{"formula": "Pb4SSe3", "sg": "Pmm2", "xc": "r²SCAN+rVV10", "heat of formation [eV/atom]": -0.68}
{"formula": "Sn₈CuAu", "sg": "#21", "case": "uniaxial strain ∥ [100]: -1%", "xc": "DFT (PBEsol)", "a-axis lattice constant [angstrom]": 6.373}
{"formula": "Ti₃HfO₈", "sg": "#8", "xc": "DFT (PBEsol)", "a-axis lattice constant [angstrom]": 10.52, "cell parameter along the b axis [angstrom]": 3.834, "cell length c [angstrom]": 7.633, "ρ [g cm⁻³]": 5.199, "average nearest-neighbor distance ⟨dNN⟩ [angstrom]": 1.928, "β angle of the conventional unit cell [deg]": 111.0}
{"formula": "Sn₄Mn₆ScGe₂", "sg": "#191", "xc": "DFT (PBEsol)", "electronic density of states near the Fermi level (within about 0.4 eV) [states/eV per atom]": 0.577, "spin polarisation near the Fermi level [%]": -9.77, "maximum site-projected spin moment [μ_B]": 2.163}
{"formula": "NiCo₂RuSi₈", "sg": "#10", "case": "+0.5% equibiaxial strain in (001)", "xc": "PET-OMat-S (machine-learned potential)", "E_strain [meV atom⁻¹]": 0.491, "⟨σ∥⟩ (tension positive) [GPa]": 1.185}
{"formula": "ZnMg₂O₃", "sg": "#187", "xc": "r²SCAN+rVV10", "computed band gap Eg [eV]": 2.40}
{"formula": "PtSSe", "case": "2D sheet, +1.2% in-plane biaxial strain", "xc": "DFT (PBEsol)", "remark": "doubtful", "valence band maximum below the vacuum level [eV]": 6.04}
{"formula": "tetragonal ZrSrO₃", "xc": "HSE06 hybrid DFT", "computed minimum vertical band gap [eV]": 5.227}
{"formula": "ZrHfSi₂", "sg": "#11", "case": "+1% equibiaxial strain in (001)", "xc": "optB86b-vdW", "electronic density of states near the Fermi level (within about 0.2 eV) [states/eV per atom]": 0.238, "E_strain [meV atom⁻¹]": 2.895, "⟨σ∥⟩ (tension positive) [GPa]": 2.692}
{"formula": "Sn₅C₃", "sg": "#215", "xc": "r2SCAN meta-GGA", "HV (empirical estimate) [GPa]": 6.383, "polycrystalline longitudinal sound velocity [km/s]": 4.771, "speed of sound (shear waves, polycrystal) [km/s]": 2.562, "Debye characteristic temperature from elastic data [K]": 312.3}
{"formula": "Ba2SnPbO6", "sg": "I4/m", "xc": "r2SCAN meta-GGA", "remark": "doubtful", "⟨ε∞⟩": 5.486, "directionally averaged long-wavelength refractive index": 2.342}
{"formula": "Mn₃S₂Se", "sg": "#119", "case": "-1.2% equibiaxial strain in (001)", "xc": "DFT (PBE)", "remark": "not the ground state", "strain perpendicular to the (001) plane [%]": 1.657}
{"formula": "WZ AlAs", "xc": "MACE-MPA-0 (machine-learned potential)", "G_Hill [GPa]": 34.48, "VRH Young's modulus [GPa]": 91.19, "single-crystal elastic constant C11 [GPa]": 132.6, "single-crystal elastic constant C12 [GPa]": 66.16, "single-crystal elastic constant C13 [GPa]": 53.11, "single-crystal elastic constant C33 [GPa]": 161.4, "experiment": "AlAs (F-43m): shear modulus = 42.4 GPa, Young's modulus = 116 GPa"}
{"formula": "PtSrSb", "sg": "#187", "case": "-0.75% equibiaxial strain in (0001)", "xc": "DFT (PBE)", "remark": "without LO-TO splitting", "ω_max(Γ) [cm^-1]": 190}
{"formula": "InCoMnNb", "sg": "#216", "case": "same cell size and shape as NbMnCoAl", "xc": "DFT (PBEsol)", "average nearest-neighbor distance ⟨dNN⟩ [angstrom]": 2.546, "average of the 8 shortest interatomic distances from the In site [angstrom]": 2.546}
{"formula": "TeSe₅", "sg": "#1", "case": "uniaxial strain ∥ [001]: -3%", "xc": "DFT (PBEsol)", "a-axis lattice constant [angstrom]": 4.081, "cell parameter along the b axis [angstrom]": 6.681, "cell length c [angstrom]": 6.468, "ρ [g cm⁻³]": 5.745, "average nearest-neighbor distance ⟨dNN⟩ [angstrom]": 2.483, "minimum distance from Se to its nearest neighbors [angstrom]": 2.441}